Computed values

We ran HSE on TiMnIrZn [F4̄3m, No. 216] (remark: doubtful: it includes the strain energy of another functional's geometry) and found that its formation energy is -0.5 eV/atom. We ran LDA on HfZr₆N₇ [I4/mmm, No. 139] and found that its near-Fermi-level density of states (DOS, window half-width ≈ 0.4 eV) is 0.324 states/eV per atom.